Computed values

compound & case & theory & remark & result \\
\hline
a single Mo adatom on Ag(110) & - & RPBE & the same calculation in r2SCAN+rVV10 missed its lab check on metal adatoms; the adatom is metastable, as it's lower once it enters or rearranges the surface & adsorption energy from the free atom (negative if bound) -1.941 eV \\
amorphous phase of In-Ga-Zn-O with 2:1:1 cation stoichiometry & O atom (neighbours Ga at 1.98 Å (which has 5 O), Ga at 2.04 Å (5 O), Zn at 2.11 Å (4 O), In at 2.15 Å (5 O); 2.53 Å from the defect) at an O vacancy holding one H (charge +1; as H on metal; the missing O was bonded to 1 In, 1 Ga and 1 Zn; nearest metals Zn at 1.7 Å, In at 2.1 Å, Ga at 2.5 Å, Ga at 3.0 Å and Zn at 3.6 Å) & LAK ΔSCF on r2SCAN geometries & not checked against measurements; a learned potential made the glass; includes a lasting rearrangement of the glass; without the cell's charged background, about 0.2 eV higher per unit of positive charge & core-level O 1s binding-energy shift (relative to its element's mean in the defect-free film) 0.38 eV \\
HexSH adsorbed on bare θ-TaN(0001), ending in Ta & not dissociated, surface concentration 1.12E14 cm-2 & r2SCAN+rVV10 & the surface is metastable, as it has a lower form; at best metastable, as a reacted form is lower in r2SCAN+rVV10 & net Bader charge on the adsorbate -0.48 e; work function change on adsorption -1.33 eV \\
bare Cu(111) surface & bis(cyclopentadienyl)cobalt adsorbed on a full inhibitor layer of butanethiol (bound by BuSH → C4H9S* + ½ H2; 6.1 per nm²), less one molecule per cell,, 1.48 nm² periodic slab model & transition-state theory on r2SCAN+rVV10 & not checked against measurements; with estimated vibrations & Arrhenius activation energy of molecular desorption (250 °C) 0.50 eV; log10 of the prefactor of molecular desorption in s⁻¹ (250 °C) 16.5; log10 of the rate constant of molecular desorption in s⁻¹ (150 °C) 10.4; log10 of the rate constant of molecular desorption in s⁻¹ (250 °C) 11.6; log10 of the rate constant of molecular desorption in s⁻¹ (350 °C) 12.4 \\